Computed values

At the HSE06 level, the (0 0 1) orthorhombic BaPd$_{4}$B surface (space group Pnma) (t$_{film}$ = 17.9 Å) shows a calculated VBM–CBM gap of 0.0 eV.
At the HSE06 level, the (10-11) surface of AlB2-type ZrB2 (space group P6/mmm) (12.9 Å film) shows a calculated VBM–CBM gap of 0.0 eV.
Measurements on bulk GaAs (sphalerite, F-43m) find a band gap of 1.42 eV (298 K). According to HSEsol, the (1 0 0) tetragonal gallium arsenide surface (space group P4$_{2}$/mnm) (t$_{film}$ = 10.4 Å) has a calculated VBM–CBM gap of 1.6 eV.
According to HSE06, the (1 0 0) tetragonal LaRhSiN surface (space group P4/nmm) (t$_{film}$ = 4.0 Å) has a calculated VBM–CBM gap of 0.0 eV.
At the r2SCAN level, cubic LaRh$_{4}$Hg (space group F$\bar{4}$3m) shows a calculated VBM–CBM gap of 0.0 eV.
At the HSE06 level, the (0 1 0) monoclinic CoCu$_{5}$Al$_{4}$ surface (space group C2/m) (t$_{film}$ = 4.0 Å) shows a calculated VBM–CBM gap of 0.0 eV.
According to HSEsol, monoclinic Bi$_{3}$SeS$_{3}$ (space group P2$_{1}$/m) has a calculated VBM–CBM gap of 0.0 eV.
Experiment gives GaCuO2 (delafossite) an optical gap of 3.6 eV (direct absorption edge). At the HSE06 level, GaCuO2 (space group Cmcm) shows a calculated VBM–CBM gap of 2.4 eV.